Computed values

When dicobalt hexacarbonyl tert-butylacetylene adsorbed on amorphous HfO2 with 6.7 F per nm² (coverage 0.84 per nm², intact) is calculated with r²SCAN+rVV10 (remark: one small patch, and a learned potential made the glass; the surface is metastable, as it has a lower form), the shortest O-Hf bond length between adsorbate and surface is 2.51 Å, the largest Co-C bond length change upon adsorption is -0.045 Å, the largest C-O bond length change upon adsorption is 0.019 Å and the largest change in Co–Co bond distance upon adsorption is 0.013 Å.